| Compound | Space group | System | Functional | Remark | top zone-centre optical mode [1/cm] |
|---|---|---|---|---|---|
| δ′-niobium nitride | P63/mmc | - | optB86b-vdW | without LO-TO splitting | 655 |
| monoclinic H4MgZnO4 | C2/m | +1.5% uniaxial strain parallel to [010] | PET-OMat-S+D3(BJ) (machine-learned potential) | without LO-TO splitting | 3742 |
| monoclinic BiPbZn2 | Pm | - | GGA-PBEsol | without LO-TO splitting | 183 |
| rhombohedral Ni3Pd4 | R-3m | - | MEAM (force field) | without LO-TO splitting | 266 |
| B2 AlIr | - | -2% uniaxial strain parallel to [111] | LDA | without LO-TO splitting | 332 |
| ReSeTe | - | sheet | PET-OMat-S (machine-learned potential) | without LO-TO splitting | 244 |
| monoclinic ZnTl2SiS4 | C2/m | - | MACE-MPA-0 (machine-learned potential) | without LO-TO splitting | 369 |
| trigonal Mo2S3Se | P3m1 | - | LDA | without LO-TO splitting | 468 |